ZrYbSi₂ (010) in Amm2, orthorhombic, 4.1-Å-thick slab by DFT-PBE (remark: doubtful) => surface energy 1.49 J m-2
Ta2NbC3 in P-3m1, N substituting for C (next to 3 Nb and 3 Ta), 1 in 12 by DFT-PBEsol => energy of substitution -1.16 eV